Relaxed structures from a DFT study of the etch step (*N)2(*NH)SiF + HF(g) → (*N)2SiF2···*NH2 (HF adding across the Si-N back bond (to *NH); biaxially strained by -4%) on β-Si3N4(0001) with 6.0 NH2 and 6.0 NH per nm²

They can include metastable forms, forms that only their symmetry keeps from distorting, and reference structures, such as a clean host or a free molecule. Many lattices were held, and may come from another functional. Learned potentials proposed many of the starting structures, and made any amorphous part.

A slab (2 F, 44 H, 68 N and 45 Si atoms), relaxed in r2SCAN+rVV10 with the first 60 atoms held:
159
Lattice="12.6318 0 0 -6.3159 10.9395 0 0 0 25" pbc="T T F"
H 10.47 0.937 6
H 6.585 1.306 6
H 1.892 1.403 6
H 4.155 4.584 6
H 0.269 4.953 6
H 8.208 5.05 6
H -2.161 8.23 6
H 6.585 8.599 6
H 1.893 8.696 6
H 4.364 1.791 6.36
H -0.631 2.618 6.36
H 8.898 2.885 6.359
H -1.951 5.438 6.36
H 5.685 6.264 6.36
H 2.582 6.531 6.359
H 4.364 9.084 6.36
H -0.631 9.911 6.36
H -3.734 10.178 6.359
N 8.421 0 7.197
Si 10.067 0.204 7.197
Si 7.422 1.323 7.197
Si 1.459 2.119 7.197
N -0.195 2.296 7.197
N 4.425 2.329 7.197
N 8.402 2.667 7.197
N 2.105 3.647 7.197
Si 3.751 3.85 7.197
Si 1.106 4.97 7.197
Si 7.775 5.766 7.197
N 6.121 5.943 7.197
N -1.891 5.976 7.197
N 2.086 6.314 7.197
N -4.211 7.293 7.197
Si -2.565 7.497 7.197
Si 7.422 8.616 7.197
Si 1.459 9.412 7.197
N -0.195 9.589 7.197
N 4.425 9.622 7.197
N -4.229 9.96 7.197
N 4.211 0 8.649
N 10.545 0.979 8.649
N 1.891 1.317 8.649
N 6.511 1.35 8.649
Si 4.857 1.527 8.649
Si -1.106 2.323 8.649
Si 8.881 3.443 8.649
N -2.105 3.647 8.649
N 4.229 4.626 8.649
N 0.195 4.997 8.649
N 8.207 4.964 8.649
Si -1.459 5.174 8.649
Si 5.21 5.97 8.649
Si 2.565 7.089 8.649
N 4.211 7.293 8.649
N -2.086 8.272 8.649
N 1.891 8.61 8.649
N 6.511 8.643 8.649
Si 4.857 8.82 8.649
Si -1.106 9.616 8.649
Si -3.751 10.735 8.649
N 8.423 0.003 10.141
Si 10.091 0.222 10.135
Si 7.4 1.34 10.135
Si 1.458 2.101 10.12
N -0.227 2.288 10.123
N 4.45 2.308 10.116
N 8.409 2.706 10.124
N 2.108 3.652 10.141
Si 3.78 3.866 10.142
Si 1.082 4.987 10.136
Si 7.774 5.733 10.138
N -1.862 5.95 10.124
N 6.092 5.926 10.119
N 2.084 6.35 10.118
N -4.208 7.289 10.15
Si -2.537 7.505 10.136
Si 7.402 8.624 10.118
Si 1.461 9.385 10.14
N -0.225 9.572 10.115
N 4.454 9.609 10.113
N -4.229 9.989 10.113
N 10.558 0.927 11.632
N 1.866 1.341 11.599
N 6.546 1.364 11.622
Si 4.865 1.546 11.597
Si -1.08 2.295 11.619
Si 8.856 3.438 11.617
N 4.24 4.569 11.64
N 0.24 5.02 11.634
N 8.177 4.993 11.638
Si -1.444 5.199 11.616
Si 5.221 5.947 11.601
Si 2.534 7.091 11.599
N 4.205 7.292 11.644
N -2.094 8.229 11.628
N 1.852 8.638 11.635
N 6.541 8.657 11.603
Si 4.853 8.84 11.59
Si -1.089 9.593 11.597
Si -3.776 10.73 11.591
N -2.099 3.642 11.711
N -2.108 10.934 11.669
N 4.412 2.315 13.033
N 8.379 2.664 13.049
N 6.138 6.015 13.024
N 2.112 6.303 13.039
N -0.207 9.579 13.036
N 4.439 9.611 13.046
N -4.255 9.962 13.025
Si 10.096 0.228 13.144
Si 7.37 1.312 13.141
Si 1.501 2.104 13.084
N -0.171 2.264 13.063
N -1.879 5.992 13.052
Si 7.411 8.6 13.062
Si 3.792 3.874 13.179
Si 1.072 4.986 13.15
Si 7.789 5.722 13.156
Si -2.515 7.55 13.158
Si 1.458 9.366 13.17
N 2.11 3.654 13.305
N 2.112 10.93 13.297
N -4.199 7.294 13.365
H 9.14 2.656 13.726
H -0.53 2.953 13.725
H -2.241 5.332 13.737
H 4.168 8.914 13.742
H -0.601 10.223 13.718
H 4.215 1.658 13.777
H 5.579 6.372 13.799
H 2.759 6.539 13.786
H -3.555 10.046 13.758
F 1.971 1.267 14.374
N 10.499 1.089 14.586
N 6.418 1.216 14.581
N 0.122 4.892 14.59
N 8.307 4.925 14.597
N -2.118 8.415 14.604
N 6.473 8.781 14.626
N 4.357 4.481 14.677
H 5.368 4.497 14.747
N 1.719 8.603 14.686
H 6.111 9.734 14.672
H 11.451 1.312 14.827
H 7.992 3.99 14.804
H -0.501 5.643 14.843
H 1.256 7.705 14.768
H 5.58 8.115 14.824
H -1.154 8.601 14.839
H 5.86 1.988 14.912
H 4.031 5.369 15.044
F 4.44 7.425 14.972
H 2.659 8.477 15.052
H 6.884 0.734 15.339
H 9.949 0.812 15.388
H 0.66 4.564 15.383
H 8.285 5.519 15.415
H -2.626 8.068 15.408
H 7.149 8.658 15.379

A slab (1 F, 43 H, 68 N and 45 Si atoms), relaxed in r2SCAN+rVV10 with the first 60 atoms held:
157
Lattice="12.6318 0 0 -6.3159 10.9395 0 0 0 25" pbc="T T F"
H 10.47 0.937 6
H 6.585 1.306 6
H 1.892 1.403 6
H 4.155 4.584 6
H 0.269 4.953 6
H 8.208 5.05 6
H -2.161 8.23 6
H 6.585 8.599 6
H 1.893 8.696 6
H 4.364 1.791 6.36
H -0.631 2.618 6.36
H 8.898 2.885 6.359
H -1.951 5.438 6.36
H 5.685 6.264 6.36
H 2.582 6.531 6.359
H 4.364 9.084 6.36
H -0.631 9.911 6.36
H -3.734 10.178 6.359
N 8.421 0 7.197
Si 10.067 0.204 7.197
Si 7.422 1.323 7.197
Si 1.459 2.119 7.197
N -0.195 2.296 7.197
N 4.425 2.329 7.197
N 8.402 2.667 7.197
N 2.105 3.647 7.197
Si 3.751 3.85 7.197
Si 1.106 4.97 7.197
Si 7.775 5.766 7.197
N 6.121 5.943 7.197
N -1.891 5.976 7.197
N 2.086 6.314 7.197
N -4.211 7.293 7.197
Si -2.565 7.497 7.197
Si 7.422 8.616 7.197
Si 1.459 9.412 7.197
N -0.195 9.589 7.197
N 4.425 9.622 7.197
N -4.229 9.96 7.197
N 4.211 0 8.649
N 10.545 0.979 8.649
N 1.891 1.317 8.649
N 6.511 1.35 8.649
Si 4.857 1.527 8.649
Si -1.106 2.323 8.649
Si 8.881 3.443 8.649
N -2.105 3.647 8.649
N 4.229 4.626 8.649
N 0.195 4.997 8.649
N 8.207 4.964 8.649
Si -1.459 5.174 8.649
Si 5.21 5.97 8.649
Si 2.565 7.089 8.649
N 4.211 7.293 8.649
N -2.086 8.272 8.649
N 1.891 8.61 8.649
N 6.511 8.643 8.649
Si 4.857 8.82 8.649
Si -1.106 9.616 8.649
Si -3.751 10.735 8.649
N 8.422 0.002 10.144
Si 10.091 0.218 10.134
Si 7.398 1.339 10.134
Si 1.461 2.099 10.12
N -0.225 2.282 10.122
N 4.451 2.311 10.119
N 8.409 2.701 10.12
N 2.105 3.652 10.138
Si 3.775 3.866 10.134
Si 1.081 4.988 10.133
Si 7.775 5.737 10.134
N 6.09 5.925 10.119
N -1.865 5.955 10.119
N 2.089 6.35 10.119
N 8.421 7.291 10.139
Si -2.543 7.51 10.133
Si 7.397 8.626 10.133
Si 1.46 9.387 10.134
N -0.226 9.577 10.119
N 4.452 9.603 10.118
N -4.229 9.992 10.119
N 10.54 0.944 11.624
N 1.886 1.35 11.598
N 6.542 1.362 11.623
Si 4.861 1.552 11.604
Si -1.081 2.3 11.614
Si 8.858 3.434 11.609
N 4.222 4.59 11.624
N 0.227 5.01 11.621
N 8.185 4.987 11.622
Si -1.455 5.205 11.609
Si 5.232 5.949 11.607
Si 2.538 7.085 11.606
N -2.1 8.242 11.619
N 1.867 8.638 11.621
N 6.542 8.64 11.617
Si 4.864 8.845 11.603
Si -1.086 9.595 11.606
Si -3.78 10.721 11.607
N -2.098 3.645 11.71
N 4.21 7.291 11.696
N -2.107 10.938 11.704
N 4.426 2.353 13.039
N 8.376 2.667 13.043
N 6.131 5.912 13.046
N -1.877 6.01 13.041
N 2.054 6.328 13.045
N -0.181 9.558 13.039
N 4.44 9.643 13.038
N -4.291 9.976 13.036
Si 10.094 0.25 13.14
Si 7.366 1.32 13.138
Si 1.502 2.104 13.078
N -0.169 2.255 13.055
Si 3.779 3.908 13.144
Si 1.043 4.983 13.139
Si 7.806 5.72 13.139
Si -2.545 7.56 13.142
Si 7.354 8.618 13.141
Si 1.491 9.361 13.142
N 2.103 3.661 13.312
N 8.415 7.297 13.325
N 2.104 10.938 13.329
H 9.135 2.674 13.723
H -0.544 2.925 13.727
H -2.245 5.35 13.723
H 2.812 6.335 13.726
H 5.752 6.577 13.721
H 4.092 8.979 13.726
H -0.593 10.174 13.736
H 4.202 1.691 13.771
H -3.638 10.113 13.799
F 2 1.298 14.379
N 10.501 1.123 14.58
N 6.404 1.251 14.582
N 4.173 4.771 14.59
N 0.088 4.87 14.576
N 8.368 4.934 14.577
N -2.131 8.423 14.584
N 6.389 8.513 14.578
N 2.041 8.582 14.586
H 11.47 1.247 14.829
H 8.019 4.021 14.821
H 5.136 4.943 14.83
H -0.53 5.622 14.839
H 1.698 7.671 14.845
H -1.162 8.528 14.843
H 5.828 9.314 14.829
H 5.875 2.066 14.857
H 9.945 0.838 15.377
H 6.921 0.875 15.367
H 0.602 4.503 15.367
H 3.63 4.466 15.388
H 8.394 5.553 15.377
H -2.704 8.166 15.377
H 6.939 8.2 15.369
H 2.115 9.202 15.382

A slab (2 F, 44 H, 68 N and 45 Si atoms), relaxed in r2SCAN+rVV10 with the first 60 atoms held:
159
Lattice="12.6318 0 0 -6.3159 10.9395 0 0 0 25" pbc="T T F"
H 10.47 0.937 6
H 6.585 1.306 6
H 1.892 1.403 6
H 4.155 4.584 6
H 0.269 4.953 6
H 8.208 5.05 6
H -2.161 8.23 6
H 6.585 8.599 6
H 1.893 8.696 6
H 4.364 1.791 6.36
H -0.631 2.618 6.36
H 8.898 2.885 6.359
H -1.951 5.438 6.36
H 5.685 6.264 6.36
H 2.582 6.531 6.359
H 4.364 9.084 6.36
H -0.631 9.911 6.36
H -3.734 10.178 6.359
N 8.421 0 7.197
Si 10.067 0.204 7.197
Si 7.422 1.323 7.197
Si 1.459 2.119 7.197
N -0.195 2.296 7.197
N 4.425 2.329 7.197
N 8.402 2.667 7.197
N 2.105 3.647 7.197
Si 3.751 3.85 7.197
Si 1.106 4.97 7.197
Si 7.775 5.766 7.197
N 6.121 5.943 7.197
N -1.891 5.976 7.197
N 2.086 6.314 7.197
N -4.211 7.293 7.197
Si -2.565 7.497 7.197
Si 7.422 8.616 7.197
Si 1.459 9.412 7.197
N -0.195 9.589 7.197
N 4.425 9.622 7.197
N -4.229 9.96 7.197
N 4.211 0 8.649
N 10.545 0.979 8.649
N 1.891 1.317 8.649
N 6.511 1.35 8.649
Si 4.857 1.527 8.649
Si -1.106 2.323 8.649
Si 8.881 3.443 8.649
N -2.105 3.647 8.649
N 4.229 4.626 8.649
N 0.195 4.997 8.649
N 8.207 4.964 8.649
Si -1.459 5.174 8.649
Si 5.21 5.97 8.649
Si 2.565 7.089 8.649
N 4.211 7.293 8.649
N -2.086 8.272 8.649
N 1.891 8.61 8.649
N 6.511 8.643 8.649
Si 4.857 8.82 8.649
Si -1.106 9.616 8.649
Si -3.751 10.735 8.649
Si 10.086 0.215 10.12
Si 7.394 1.341 10.138
Si 1.465 2.098 10.12
N -0.221 2.277 10.116
N 4.453 2.307 10.123
N 8.408 2.697 10.119
N 2.104 3.651 10.134
Si 3.774 3.864 10.134
Si 1.08 4.989 10.141
Si 7.774 5.733 10.141
N 6.089 5.925 10.116
N -1.86 5.958 10.118
N 2.085 6.354 10.117
N 8.421 7.288 10.137
Si -2.543 7.509 10.135
Si 7.401 8.626 10.133
Si 1.453 9.386 10.136
N -0.231 9.579 10.125
N 4.449 9.605 10.116
N -4.226 9.993 10.122
N 8.418 0.002 10.153
N 10.549 0.942 11.609
N 1.866 1.348 11.607
N 6.548 1.363 11.636
Si 4.861 1.551 11.612
Si -1.08 2.31 11.597
Si 8.863 3.443 11.599
N 4.216 4.587 11.622
N 0.237 5.021 11.638
N 8.167 4.981 11.632
Si -1.445 5.204 11.603
Si 5.226 5.945 11.6
Si 2.543 7.091 11.596
N -2.094 8.225 11.629
N 1.862 8.643 11.629
N 6.545 8.653 11.616
Si 4.872 8.842 11.594
Si -1.097 9.59 11.613
Si -3.79 10.723 11.616
N -2.094 3.648 11.661
N 4.213 7.296 11.673
N -2.114 10.937 11.709
N 4.417 2.353 13.043
N 8.451 2.619 13.022
N 6.109 5.913 13.038
N -1.92 5.973 13.034
N 2.086 6.343 13.038
N -0.192 9.569 13.05
N 4.432 9.636 13.036
N -4.302 9.977 13.048
Si 10.055 0.223 13.069
Si 1.481 2.118 13.081
N -0.195 2.27 13.06
Si -2.554 7.533 13.149
Si 7.354 8.609 13.145
Si 7.375 1.336 13.153
Si 3.771 3.913 13.15
Si 1.065 5.014 13.172
Si 7.779 5.721 13.165
Si 1.472 9.344 13.156
N 2.092 3.663 13.295
N 8.411 7.292 13.293
N 2.094 10.93 13.364
H -0.64 2.888 13.74
H 2.843 6.346 13.718
H 5.719 6.56 13.721
H 4.061 8.969 13.711
H -0.603 10.184 13.748
H 4.173 1.695 13.773
H 9.023 2.932 13.803
H -2.034 5.3 13.785
H -3.645 10.104 13.811
F 1.95 1.302 14.386
N 10.667 0.963 14.622
N 6.425 1.304 14.598
N 4.145 4.77 14.593
N -2.136 8.38 14.595
N 6.39 8.465 14.572
N 2.03 8.573 14.603
H 11.675 0.811 14.681
N 8.038 4.947 14.676
N 0.273 5.163 14.685
H 5.845 2.095 14.835
H 10.542 2.108 14.824
H 7.521 4.081 14.779
H -0.316 5.982 14.767
H 1.718 7.641 14.836
H 5.086 4.973 14.888
H -1.169 8.507 14.852
H 5.815 9.224 14.897
F 10.524 3.367 14.992
H 8.972 4.767 15.03
H -0.234 4.386 15.096
H 6.883 8.013 15.333
H 10.214 0.455 15.381
H 6.947 0.984 15.404
H 3.519 4.575 15.363
H -2.696 8.09 15.387
H 1.976 9.186 15.407

A slab (1 F, 43 H, 68 N and 45 Si atoms), relaxed in r2SCAN+rVV10 with the first 60 atoms held:
157
Lattice="12.6318 0 0 -6.3159 10.9395 0 0 0 25" pbc="T T F"
H 10.47 0.937 6
H 6.585 1.306 6
H 1.892 1.403 6
H 4.155 4.584 6
H 0.269 4.953 6
H 8.208 5.05 6
H -2.161 8.23 6
H 6.585 8.599 6
H 1.893 8.696 6
H 4.364 1.791 6.36
H -0.631 2.618 6.36
H 8.898 2.885 6.359
H -1.951 5.438 6.36
H 5.685 6.264 6.36
H 2.582 6.531 6.359
H 4.364 9.084 6.36
H -0.631 9.911 6.36
H -3.734 10.178 6.359
N 8.421 0 7.197
Si 10.067 0.204 7.197
Si 7.422 1.323 7.197
Si 1.459 2.119 7.197
N -0.195 2.296 7.197
N 4.425 2.329 7.197
N 8.402 2.667 7.197
N 2.105 3.647 7.197
Si 3.751 3.85 7.197
Si 1.106 4.97 7.197
Si 7.775 5.766 7.197
N 6.121 5.943 7.197
N -1.891 5.976 7.197
N 2.086 6.314 7.197
N -4.211 7.293 7.197
Si -2.565 7.497 7.197
Si 7.422 8.616 7.197
Si 1.459 9.412 7.197
N -0.195 9.589 7.197
N 4.425 9.622 7.197
N -4.229 9.96 7.197
N 4.211 0 8.649
N 10.545 0.979 8.649
N 1.891 1.317 8.649
N 6.511 1.35 8.649
Si 4.857 1.527 8.649
Si -1.106 2.323 8.649
Si 8.881 3.443 8.649
N -2.105 3.647 8.649
N 4.229 4.626 8.649
N 0.195 4.997 8.649
N 8.207 4.964 8.649
Si -1.459 5.174 8.649
Si 5.21 5.97 8.649
Si 2.565 7.089 8.649
N 4.211 7.293 8.649
N -2.086 8.272 8.649
N 1.891 8.61 8.649
N 6.511 8.643 8.649
Si 4.857 8.82 8.649
Si -1.106 9.616 8.649
Si -3.751 10.735 8.649
N 8.422 0.002 10.144
Si 10.091 0.218 10.135
Si 7.398 1.339 10.134
Si 1.46 2.098 10.12
N -0.225 2.282 10.122
N 4.451 2.311 10.118
N 8.409 2.701 10.12
N 2.105 3.652 10.138
Si 3.775 3.866 10.134
Si 1.081 4.988 10.134
Si 7.775 5.737 10.134
N 6.09 5.925 10.119
N -1.865 5.955 10.119
N 2.089 6.35 10.12
N 8.421 7.291 10.138
Si -2.542 7.51 10.133
Si 7.397 8.626 10.133
Si 1.46 9.387 10.134
N -0.226 9.578 10.119
N 4.452 9.603 10.118
N -4.229 9.992 10.118
N 10.54 0.945 11.625
N 1.884 1.348 11.598
N 6.542 1.363 11.622
Si 4.86 1.552 11.603
Si -1.081 2.3 11.613
Si 8.858 3.435 11.609
N 4.222 4.59 11.624
N 0.227 5.01 11.622
N 8.186 4.987 11.622
Si -1.454 5.205 11.609
Si 5.232 5.949 11.608
Si 2.538 7.085 11.606
N -2.099 8.241 11.619
N 1.868 8.638 11.621
N 6.543 8.64 11.618
Si 4.864 8.846 11.605
Si -1.087 9.595 11.605
Si -3.781 10.721 11.606
N -2.098 3.645 11.709
N 4.211 7.291 11.698
N -2.107 10.938 11.701
N 4.421 2.352 13.037
N 8.376 2.669 13.043
N 6.131 5.909 13.047
N -1.876 6.009 13.042
N 2.054 6.327 13.045
N -0.181 9.561 13.039
N 4.441 9.645 13.04
N -4.289 9.974 13.035
Si 10.094 0.252 13.141
Si 7.366 1.321 13.137
Si 1.5 2.103 13.077
N -0.17 2.255 13.056
Si 3.778 3.908 13.144
Si 1.042 4.984 13.14
Si 7.807 5.718 13.139
Si -2.544 7.559 13.141
Si 7.355 8.617 13.142
Si 1.49 9.362 13.141
N 8.42 0 13.329
N 2.102 3.661 13.313
N 8.416 7.296 13.324
H 9.135 2.673 13.723
H -0.544 2.928 13.726
H -2.247 5.349 13.723
H 2.809 6.339 13.729
H 5.751 6.57 13.723
H 4.094 8.982 13.73
H -0.59 10.183 13.733
H 4.193 1.69 13.768
H -3.635 10.111 13.798
F 1.997 1.297 14.379
N 10.497 1.129 14.579
N 6.401 1.252 14.579
N 4.174 4.766 14.591
N 0.089 4.871 14.579
N 8.368 4.935 14.579
N -2.132 8.422 14.583
N 6.392 8.512 14.58
N 2.042 8.58 14.584
H 11.466 1.256 14.827
H 5.867 2.065 14.849
H 8.02 4.022 14.826
H 5.138 4.934 14.83
H -0.534 5.618 14.841
H 1.684 7.672 14.835
H -1.164 8.531 14.844
H 5.833 9.313 14.835
H 9.946 0.838 15.377
H 6.918 0.881 15.366
H 0.601 4.503 15.37
H 3.632 4.456 15.389
H 8.397 5.555 15.378
H -2.708 8.168 15.375
H 6.942 8.194 15.369
H 2.086 9.201 15.382

A slab (2 F, 44 H, 68 N and 45 Si atoms), relaxed in r2SCAN+rVV10 with the first 60 atoms held:
159
Lattice="12.6318 0 0 -6.3159 10.9395 0 0 0 25" pbc="T T F"
H 10.47 0.937 6
H 6.585 1.306 6
H 1.892 1.403 6
H 4.155 4.584 6
H 0.269 4.953 6
H 8.208 5.05 6
H -2.161 8.23 6
H 6.585 8.599 6
H 1.893 8.696 6
H 4.364 1.791 6.36
H -0.631 2.618 6.36
H 8.898 2.885 6.359
H -1.951 5.438 6.36
H 5.685 6.264 6.36
H 2.582 6.531 6.359
H 4.364 9.084 6.36
H -0.631 9.911 6.36
H -3.734 10.178 6.359
N 8.421 0 7.197
Si 10.067 0.204 7.197
Si 7.422 1.323 7.197
Si 1.459 2.119 7.197
N -0.195 2.296 7.197
N 4.425 2.329 7.197
N 8.402 2.667 7.197
N 2.105 3.647 7.197
Si 3.751 3.85 7.197
Si 1.106 4.97 7.197
Si 7.775 5.766 7.197
N 6.121 5.943 7.197
N -1.891 5.976 7.197
N 2.086 6.314 7.197
N -4.211 7.293 7.197
Si -2.565 7.497 7.197
Si 7.422 8.616 7.197
Si 1.459 9.412 7.197
N -0.195 9.589 7.197
N 4.425 9.622 7.197
N -4.229 9.96 7.197
N 4.211 0 8.649
N 10.545 0.979 8.649
N 1.891 1.317 8.649
N 6.511 1.35 8.649
Si 4.857 1.527 8.649
Si -1.106 2.323 8.649
Si 8.881 3.443 8.649
N -2.105 3.647 8.649
N 4.229 4.626 8.649
N 0.195 4.997 8.649
N 8.207 4.964 8.649
Si -1.459 5.174 8.649
Si 5.21 5.97 8.649
Si 2.565 7.089 8.649
N 4.211 7.293 8.649
N -2.086 8.272 8.649
N 1.891 8.61 8.649
N 6.511 8.643 8.649
Si 4.857 8.82 8.649
Si -1.106 9.616 8.649
Si -3.751 10.735 8.649
N 8.422 0.003 10.145
Si 10.092 0.219 10.135
Si 7.401 1.341 10.133
Si 1.46 2.097 10.12
N -0.225 2.28 10.122
N 4.452 2.314 10.117
N 8.412 2.702 10.121
N 2.103 3.65 10.135
Si 3.772 3.869 10.133
Si 1.08 4.987 10.136
Si 7.774 5.734 10.139
N 6.089 5.926 10.118
N -1.861 5.957 10.12
N 2.085 6.351 10.12
N -4.209 7.288 10.135
Si -2.543 7.509 10.127
Si 7.395 8.62 10.132
Si 1.46 9.388 10.133
N -0.225 9.58 10.118
N 4.45 9.603 10.118
N -4.229 9.989 10.123
N 10.542 0.943 11.625
N 1.891 1.349 11.601
N 6.544 1.365 11.621
Si 4.863 1.562 11.602
Si -1.082 2.3 11.613
Si 8.858 3.441 11.61
N 4.212 4.596 11.619
N 0.23 5.005 11.626
N 8.181 4.988 11.628
Si -1.45 5.204 11.608
Si 5.228 5.952 11.604
Si 2.53 7.083 11.61
N -2.1 8.251 11.611
N 1.859 8.637 11.623
N 6.538 8.622 11.611
Si 4.862 8.843 11.603
Si -1.084 9.605 11.603
Si -3.775 10.721 11.606
N 4.212 0.007 11.698
N -2.097 3.647 11.711
N 4.202 7.291 11.698
N 4.424 2.364 13.033
N 8.386 2.666 13.043
N 6.123 5.894 13.039
N -1.857 6.023 13.039
N -0.183 9.593 13.046
N 4.449 9.646 13.039
N -4.282 9.95 13.031
Si 10.099 0.251 13.143
Si 7.375 1.325 13.132
Si 1.503 2.128 13.064
N -0.167 2.253 13.054
Si 3.782 3.922 13.148
N 2.038 6.337 13.052
Si -2.576 7.544 13.105
Si 7.34 8.604 13.143
Si 1.494 9.365 13.143
Si 1.029 4.992 13.158
Si 7.794 5.702 13.167
N 8.424 0.001 13.326
N 2.105 3.674 13.311
N 8.403 7.288 13.294
H 9.148 2.667 13.719
H -0.536 2.933 13.721
H 2.786 6.361 13.742
H 5.721 6.513 13.74
H 4.115 8.982 13.735
H -0.531 10.304 13.689
H 4.226 1.71 13.778
H -2.159 5.368 13.755
H -4.013 10.444 13.868
F 2.003 1.302 14.366
N 10.498 1.13 14.579
N 6.399 1.249 14.571
N 0.094 4.833 14.594
N 4.178 4.77 14.597
N 8.255 4.971 14.634
N -2.055 8.243 14.64
N 6.411 8.519 14.59
H -1.094 8.573 14.595
N 2.035 8.585 14.587
H 11.463 1.27 14.833
H 5.898 2.084 14.843
H 8.099 4.003 14.849
H 5.14 4.912 14.866
H 1.666 7.686 14.854
H 5.838 9.294 14.884
H -0.569 5.497 14.968
H -2.635 9.008 14.97
H 0.589 4.362 15.34
H 8.86 5.444 15.296
H 6.934 0.895 15.356
H 9.94 0.858 15.379
H 3.603 4.498 15.384
H 6.906 8.094 15.363
H 2.1 9.211 15.379
H -2.116 7.145 15.564
F -2.134 6.282 16.143

A slab (1 F, 43 H, 68 N and 45 Si atoms), relaxed in r2SCAN+rVV10 with the first 60 atoms held:
157
Lattice="12.6318 0 0 -6.3159 10.9395 0 0 0 25" pbc="T T F"
H 10.47 0.937 6
H 6.585 1.306 6
H 1.892 1.403 6
H 4.155 4.584 6
H 0.269 4.953 6
H 8.208 5.05 6
H -2.161 8.23 6
H 6.585 8.599 6
H 1.893 8.696 6
H 4.364 1.791 6.36
H -0.631 2.618 6.36
H 8.898 2.885 6.359
H -1.951 5.438 6.36
H 5.685 6.264 6.36
H 2.582 6.531 6.359
H 4.364 9.084 6.36
H -0.631 9.911 6.36
H -3.734 10.178 6.359
N 8.421 0 7.197
Si 10.067 0.204 7.197
Si 7.422 1.323 7.197
Si 1.459 2.119 7.197
N -0.195 2.296 7.197
N 4.425 2.329 7.197
N 8.402 2.667 7.197
N 2.105 3.647 7.197
Si 3.751 3.85 7.197
Si 1.106 4.97 7.197
Si 7.775 5.766 7.197
N 6.121 5.943 7.197
N -1.891 5.976 7.197
N 2.086 6.314 7.197
N -4.211 7.293 7.197
Si -2.565 7.497 7.197
Si 7.422 8.616 7.197
Si 1.459 9.412 7.197
N -0.195 9.589 7.197
N 4.425 9.622 7.197
N -4.229 9.96 7.197
N 4.211 0 8.649
N 10.545 0.979 8.649
N 1.891 1.317 8.649
N 6.511 1.35 8.649
Si 4.857 1.527 8.649
Si -1.106 2.323 8.649
Si 8.881 3.443 8.649
N -2.105 3.647 8.649
N 4.229 4.626 8.649
N 0.195 4.997 8.649
N 8.207 4.964 8.649
Si -1.459 5.174 8.649
Si 5.21 5.97 8.649
Si 2.565 7.089 8.649
N 4.211 7.293 8.649
N -2.086 8.272 8.649
N 1.891 8.61 8.649
N 6.511 8.643 8.649
Si 4.857 8.82 8.649
Si -1.106 9.616 8.649
Si -3.751 10.735 8.649
N 8.421 0.002 10.145
Si 10.091 0.218 10.135
Si 7.399 1.339 10.133
Si 1.461 2.1 10.119
N -0.224 2.28 10.121
N 4.451 2.311 10.118
N 8.41 2.7 10.12
N 2.105 3.652 10.135
Si 3.775 3.867 10.133
Si 1.082 4.988 10.133
Si 7.776 5.737 10.134
N 6.09 5.925 10.119
N -1.863 5.957 10.117
N 2.089 6.351 10.12
N -4.209 7.291 10.135
Si -2.541 7.512 10.137
Si 7.397 8.623 10.132
Si 1.458 9.387 10.134
N -0.228 9.578 10.121
N 4.451 9.603 10.119
N -4.23 9.992 10.12
N 10.541 0.944 11.625
N 1.89 1.354 11.598
N 6.542 1.364 11.622
Si 4.86 1.554 11.603
Si -1.081 2.3 11.613
Si 8.858 3.436 11.608
N 4.218 4.593 11.623
N 0.229 5.004 11.62
N 8.186 4.987 11.62
Si -1.453 5.203 11.604
Si 5.234 5.949 11.608
Si 2.538 7.085 11.607
N -2.101 8.241 11.626
N 1.867 8.638 11.621
N 6.542 8.635 11.615
Si 4.865 8.846 11.605
Si -1.089 9.593 11.61
Si -3.78 10.724 11.603
N 4.209 0 11.707
N -2.098 3.643 11.706
N 4.211 7.291 11.701
N 4.423 2.358 13.036
N 8.373 2.674 13.045
N 6.134 5.897 13.047
N -1.869 6.009 13.031
N 2.05 6.332 13.046
N -0.179 9.574 13.043
N 4.446 9.646 13.041
N -4.303 9.975 13.03
Si 10.097 0.253 13.142
Si 7.369 1.324 13.134
Si 1.501 2.113 13.072
N -0.169 2.256 13.056
Si 3.778 3.915 13.145
Si 1.037 4.989 13.142
Si 7.812 5.715 13.141
Si 7.351 8.611 13.14
Si 1.494 9.365 13.14
Si -2.547 7.548 13.156
N 8.423 0.003 13.327
N 2.101 3.667 13.316
N 8.412 7.296 13.309
H 9.128 2.687 13.728
H -0.544 2.928 13.726
H -2.205 5.349 13.729
H 2.8 6.35 13.734
H 5.748 6.55 13.727
H 4.1 8.983 13.731
H -0.558 10.239 13.714
H 4.201 1.699 13.771
H -3.764 10.258 13.835
F 2.004 1.299 14.373
N 10.498 1.13 14.58
N 6.397 1.246 14.576
N 4.174 4.768 14.594
N 0.083 4.883 14.58
N 8.38 4.948 14.58
N 6.402 8.514 14.584
N 2.045 8.584 14.584
N -2.09 8.236 14.663
H 11.466 1.257 14.832
H 5.873 2.067 14.844
H 5.138 4.927 14.841
H -0.52 5.647 14.847
H 1.666 7.686 14.842
H -1.172 8.626 14.8
H 8.04 4.045 14.869
H 5.836 9.303 14.857
H -2.787 8.689 15.233
H 9.942 0.848 15.377
H 6.928 0.891 15.362
H 0.6 4.52 15.37
H 3.622 4.466 15.388
H 8.523 5.579 15.357
H 6.928 8.147 15.368
H 2.085 9.212 15.376
